Computed values

Crystal, Theory, Remark, ΔHr at 298 K [eV]
the reaction 4 MoOCl3(g) → Mo(s) + 3 MoCl4(g) + 2 O2(g), CCSD(T) with measured sublimation enthalpies, -, 9.23
reaction RuCp2(g) + 10 O2(g) → Ru(s) + 10 CO2(g) + 5 H2(g), ωB97M(2) with measured sublimation enthalpies, the same calculation in ωB97M-V missed its lab check, -42.01